Calculated properties

1. N substituting for one Cu atom at a depth of 3.5 Å in Al-terminated θ-CuAl$_2$(001), N moves off-site on relaxation: rev-vdW-DF2 (remark: metastable, as the impurity lies lower away from the site) perpendicular height of nitrogen measured from the outermost atoms of the clean surface -3.02 Å, off-site relaxation distance of nitrogen 2.29 Å, nearest N–Al separation 1.87 Å, AIM atomic charge q_N -2.35 e, maximum host-atom displacement 0.51 Å
2. isolated N⁰–P⁰ atom pair, lowest state found, referenced to the free atoms: scalar-relativistic MP2 (remark: not checked against measurements) interatomic potential energy U(r) at r = 0.35 Å 752.6 eV, interatomic potential energy U(r) at r = 0.4 Å 532.3 eV, interatomic potential energy U(r) at r = 0.45 Å 387.0 eV, interatomic potential energy U(r) at r = 0.5 Å 289.0 eV, interatomic potential energy U(r) at r = 0.6 Å 173.4 eV, interatomic potential energy U(r) at r = 0.7 Å 111.2 eV
3. tetragonal (P42/nmc) Hf0.5Zr0.5O2 with La on 6.25% of the cation sites, Ge on 3.12% of the cation sites and compensating vacancies on 1.56% of the O sites, stress-free, one quasi-random Zr15Hf14La2GeO63 cell: r²SCAN+rVV10 cell volume per cation 33.84 Å^3
4. Al$_{0.5}$Ga$_{0.5}$N/GaN(0001) with the Al$_{0.5}$Ga$_{0.5}$N coherently strained to the substrate, N atom (bonded to 4 Ga at 1.94 to 1.95 Å; 1.0 Å into the GaN from the interface at the N face (000-1) of GaN) in a stack: PBEsol ΔSCF on HSE06 geometries (remark: atoms' shifts narrowly missed their lab check; one small model of the interface; the alloy is an ordered stand-in) N 1s core-electron binding energy shift (ΔCEBE), with the GaN interior average set to zero -0.09 eV, initial-state contribution to the N 1s core-level shift relative to the mean line inside the GaN -0.11 eV, N 1s final-state shift vs. the mean BE inside the GaN layer 0.02 eV
5. one extra H2O molecule (intact or dissociated into two OH groups) in amorphous In-Ga-Zn-O (In:Ga:Zn = 1:1:4), Fermi level at the conduction band minimum, against water vapour: DFT-r2SCAN (remark: a learned potential made the glass; not checked against measurements, and a related check on crystals missed; without dispersion) standard deviation over sites beside voids of the formation energy (charge 0, as two hydroxyls) 0.19 eV, standard deviation over sites beside voids of the formation energy (charge 0, as a whole molecule) 0.59 eV
6. gas-phase ion-pair formation e⁻ + SiMe3(SMe) → SiMe3⁺ + SMe⁻ + e⁻: r²SCAN-D4//ωB97X-D3(BJ) (remark: not checked against measurements) minimum energy thermochemically required for the reaction at 0 K 8.24 eV
7. Al_Hf substitutional defect in the Mo(110)/m-HfO$_2$(010)/Mo(110) heterostructure, site coordinated to 1 Mo and 5 O, 2.9 Å from the electrode's surface plane at interface 1, 9.4×10¹³ cm⁻²: DFT-HSE06 (remark: one site in one model; includes another atom's leaving its site; a hybrid's energy for a metal is a doubtful reference; not checked against measurements) E^f with the electron chemical potential at the electrode Fermi level, referred to elemental fcc Al and hcp Hf 1.36 eV
8. gas-phase reaction SiHCl3 + NH3 → SiHCl2(NH2) + HCl: r²SCAN-D4//PBE0-D3(BJ) heat of reaction at 298 K (ΔH, negative if exothermic) 24.2 kJ/mol
9. amorphous In-Ga oxide (In:Ga = 1:5), Ga atom (bonded to 4 O at 1.85 Å), defect-free, quenched sample 2: DFT-r2SCAN (remark: such values missed their lab check; a learned potential made the glass) NQCC C_Q for Ga-71 16.7 MHz, electric-field-gradient (EFG) asymmetry η 0.88
10. SiH2(NHtBu)2 adsorbed on fluorinated wurtzite ZnO(10-10), with 11.9 F per nm², intact molecule, surface coverage 0.50 nm^-2: r²SCAN+rVV10 (remark: the surface is metastable, as it has a lower form; a bond of the surface opens) shortest bond from adsorbate N to surface Zn 2.00 Å, shortest hydrogen bond donated by the adsorbate's N-H group, H···F distance 1.87 Å, largest adsorption-induced change in Si-N bond length 0.089 Å, largest adsorption-induced change in C-N bond length 0.060 Å, largest adsorption-induced change in N-H bond length 0.018 Å
11. reaction [TaO(OH)$_3$(H$_2$O)$_2$] + HCO$_3$⁻ + H⁺ ⇌ [Ta(HCO$_3$)(OH)$_4$(H$_2$O)] + H$_2$O in aqueous solution, ligand, in any protonation state: carbonate: ωB97M-V/SMD//B3LYP-D4 with 12 explicit outer waters (remark: not checked against measurements, and ωB97M-V/SMD's mean absolute error on binding constants is 1.8 log units) log K at 25 °C 6.4, standard-state reaction Gibbs free energy (25 °C) -36.3 kJ/mol
12. HfO$_2$ in the polar orthorhombic Pca2_1 structure with La replacing 6.25% of the cations and O vacancies on 1.56% (compensating) and 3.12% (uncompensated) of the O sites, cell and ions relaxed to zero stress, single Hf$_{30}$La$_2$O$_{61}$ SQS cell, single-domain state, 1 along the long axis, 3 along P measured from the fluorite phase: DFT-r2SCAN (remark: not checked against measurements) piezoelectric stress coefficient e$_{33}$ -1.46 C/m², piezoelectric stress coefficient e$_{31}$ -1.71 C/m², piezoelectric stress coefficient e$_{32}$ -1.45 C/m², piezoelectric stress coefficient e$_{15}$ -0.28 C/m², piezoelectric stress coefficient e$_{24}$ 0.58 C/m²
13. gaseous BBr3(SMe2), name: tribromo(dimethyl sulfide)boron: r²SCAN-D4//ωB97X-D3(BJ) (remark: not checked against measurements) vertical ionization potential 8.94 eV, adiabatic electron affinity for forming the anion as weakly bound fragments 1.09 eV, anion VDE (anion is a weakly bound complex of fragments) 4.16 eV
14. SiI$_3$OH adsorbed on Si-terminated t-WSi$_2$(112): r²SCAN+rVV10//rev-vdW-DF2 (remark: the same calculation in rev-vdW-DF2 missed its lab check) adsorption energy E$_{ads}$ (negative = bound) -0.89 eV, reaction energy of formation from gaseous H$_2$O, SiH$_4$, HI and H$_2$ -3.85 eV
15. wet-etch step in which aqueous H$_2$F$_3$⁻ cleaves the Ge-H bond of the Ge cluster model GeH(GeH$_3$)$_2$-H, 3 more waters included explicitly, 1 mol dm⁻³ etchant, proceeds directly with no adduct: LC-ωPBE-D3(BJ)/SMD//B3LYP-D4 (remark: this method missed its lab check; ωB97M-V's barriers for Ge and SiGe are far above those from measured etch rates) Gibbs free energy barrier at 25 °C (largest rise from the reactants or any preceding minimum) 141.5 kJ/mol, log10(k$_{Eyring}$/s⁻¹) per bond at 25 °C with 1 mol/L etchant -12.0
16. one Rh adatom at the A step of Ru(0001), the step with a square microfacet: r²SCAN+rVV10 (remark: this method missed its lab check on barriers; the slab's magnetism may be an artefact) E$_a$ for hopping on the upper terrace 0.508 eV, activation energy for adatom hopping along the foot of the step 0.949 eV, step-descent barrier by exchange, from the upper step edge 0.646 eV, ESB for descent by exchange (descent transition state relative to terrace transition state) 0.215 eV
17. an isolated pair of neutral Cu and La atoms, lowest electronic state found, relative to the separate atoms: scalar-relativistic r²SCAN (remark: not checked against measurements; r2SCAN's free La atom has a configuration that isn't the lowest in CCSD(T)) interatomic potential energy U(r) at r = 1.6 Å 7.950 eV, interatomic potential energy U(r) at r = 1.8 Å 1.844 eV, interatomic potential energy U(r) at r = 2 Å -0.648 eV, interatomic potential energy U(r) at r = 2.2 Å -1.674 eV
18. In-Ga-Zn oxide (amorphous, 2:1:1 metal atomic ratio), O atom (of a hydroxyl; neighbours In at 2.18 Å (which has 5 O), In at 2.28 Å (6 O), In at 2.38 Å (5 O); H at 0.977 Å; 0.98 Å from the defect) at interstitial H (charge +1; as a hydroxyl; nearest metals In at 2.6 Å, Ga at 2.6 Å, In at 2.7 Å, Ga at 2.8 Å and In at 2.8 Å), smeared by 1 eV, energy axis anchored to the peak position measured for ZnO: r²SCAN with half a core hole (remark: not checked against measurements; a learned potential made the glass) O K-edge absorption intensity at the top of peak 1 of 4 (as a cross section) 0.96 Mb, O K-edge XAS peak cross-section (peak 2 of 4) 1.13 Mb, σ$_{peak}$ (O K-edge XAS, peak 3 of 4) 1.17 Mb, O K-edge NEXAFS peak height (absolute cross section, 4th of 4 peaks) 0.53 Mb
19. bare Mo(110) surface, reaction MoO2Cl2 → MoOCl2* + O* at a full inhibitor layer of acetylacetone (enol) (bound by Hacac → C5H7O2* + ½ H2; 3.3 per nm²), lateral cell area: 1.54 nm²: r²SCAN+rVV10 (remark: not checked against measurements; the inhibitors move aside, over an unknown barrier) reaction energy from the separated reactants to the adsorbed products -2.24 eV
20. bare β-Si3N4(0001), intact adsorbed EtSH, coverage 0.67 per nm²: r²SCAN on r²SCAN+rVV10 geometries (remark: the surface is metastable, as it has a lower form; at best metastable, as a reacted form is lower) ΔE$_{vac}$ (adsorbate-covered minus adsorbate-free surface) -0.86 eV
21. interstitial N at the coincidence interface of RuAl(110) with Ti-terminated TiN(111), one solute atom per 1.64 nm², matched at 13:21 surface cells, rotated by 11.3°, TiN strained by 1.7% and -1.2%: DFT-PBEsol (remark: the same calculation in r2SCAN missed its lab check; an idealized interface, with no sites tried inside the TiN; the conductor would break within itself first) Rice-Wang change in work of separation per solute atom, solute on the RuAl fracture surface (negative if embrittling) 0.85 eV
22. free-standing (11-20) film of 8 cation layers cut from hexagonal (P-3m1) La2O3, indices based on a 3.9 × 3.9 × 6.1 Å unit cell, bare surfaces: r²SCAN+rVV10 (remark: not checked against measurements; the k-mesh can miss a band edge) depth of the bulk conduction band minimum below the mean vacuum level of the two faces 0.16 eV
23. TaN in P-6m2, free-standing 0.87 nm diameter [0001] nanowire, 16 atoms per repeat, as Ta8N8: PBEsol on rescaled r²SCAN geometries largest local magnetic moment on any atom 0.24 μ_B, minimum local magnetic moment (negative if antiparallel to the largest) 0.00 μ_B, Σμ_i over all atoms in the 16-atom cell 0.34 μ_B
24. bare Ge(100), with buckled dimers (p(2×2)), etch step CH2F2(g) → CH2F (on 1 Ge) + F (on 1 Ge) (CH2F2 breaking its C-F bond), 1.28 nm² cell: r²SCAN+rVV10 (remark: not checked against measurements) reaction barrier measured from the adsorbed initial state 0.70 eV, E(TS) − E(separated reactants) 0.36 eV, activation energy of the reverse reaction 2.04 eV, overall E$_a$ (max. rise from any state to a later state) 0.70 eV